With HSE06, we obtain for trigonal Ge₄Si₅C₃ (P3m1) a N(E) within ~0.4 eV of E_F of 0.120 states/eV per atom.
With r2SCAN, we obtain for trigonal Y₃PS₂ (P-3m1) an a-axis length of 3.946 Å, a lattice parameter c of 9.659 Å, a calculated density of 4.612 g/cm^3, a mean nearest-neighbour distance of 2.771 Å and a minimum distance between any two atoms of 2.767 Å.